DFT results

Ta4W5 (I4/mmm)
functional: GGA-PBEsol
lowest zone-centre optic mode frequency (negative when imaginary): 110.7 1/cm

Hf5CrMn6 (Immm)
functional: MACE-MPA-0 (machine-learned potential)
E_form: -0.11 eV atom⁻¹

Mn3VRh4 (Im-3m)
functional: PET-OMat-S (machine-learned potential)
E_form: -0.21 eV atom⁻¹

C6H4ClN3 (Fdd2)
functional: rVV10
E_form: 0.09 eV atom⁻¹

ordered Ag4Al1.5Ga1.5 (Pm), Pm order with 29% unlike pairs
functional: r2SCAN+D4+SOC
remark: doubtful: it includes the strain energy of another functional's geometry
relative energy vs. the Pm ordering with 67% heteroatomic pairs: -2.829 meV per atom

CuAgHgSnTe4 (I-4), +0.75% biaxial strain in the (001) plane
functional: r²SCAN
average volume per atom: 32.3 Å3/atom

Al2TeSe (P-6m2)
functional: r2SCAN+D3(BJ)
E_form: -0.58 eV atom⁻¹

C12H24N2Te2 (P-1)
functional: HSE06+D3
ρ: 1.862 g/cm3
average nearest-neighbor distance: 1.145 Å
unit-cell edge length a: 4.815 Å
unit-cell edge length b: 6.364 Å
lattice parameter c: 13.82 Å
mean first-shell distance ⟨R⟩ for the Te site: 2.051 Å